Calculated properties

Within HISS, As substituting for S in Mg2CuGaS4 (I-42m) (1 in 16) (remark: doubtful: the cell isn't fully relaxed) is found to have a computed largest gap near EF of 1.497 eV, a computed ε(lowest unoccupied) − ε(highest occupied) of 0.991 eV, a cell spin magnetic moment of 1 μ_B and a maximum spin magnetic moment on a single atom of 0.289 μ_B. Within DD-RSH-CAM, Au substituting for Ag in RbLiAg2Br4 (I222) (1 in 8) is found to have a computed largest gap near EF of 4.204 eV and a computed ε(lowest unoccupied) − ε(highest occupied) of 4.204 eV. Bi at the Cu position in roquesite (CuInS₂) (substituted fraction x = 1/8) was studied in HSE06, where its computed largest gap near EF equals 0.851 eV and its computed ε(lowest unoccupied) − ε(highest occupied) equals 0.851 eV. Experiment gives undoped CuInS2 (chalcopyrite, I-42d) a band gap of 1.53 eV (300 K). ferroelectric LiNbO₃ was studied in HSE06, where its computed largest gap near EF equals 5.037 eV and its computed ε(lowest unoccupied) − ε(highest occupied) equals 5.037 eV. As measured, it has a band gap of 4.0 eV (approximate).